Calculated properties

According to r2SCAN meta-GGA, LaZrCo [P4/nmm] has a reflectivity at 450 nm of 58 %, a reflectivity at 550 nm of 51 %, a reflectivity at 633 nm of 56 % and a reflectivity at 650 nm of 56 %.
At the r2SCAN meta-GGA level, Sr2PtAgAl4 [Amm2] shows a reflectivity at 450 nm of 47 %, a reflectivity at 550 nm of 44 %, a reflectivity at 633 nm of 50 % and a reflectivity at 650 nm of 53 %.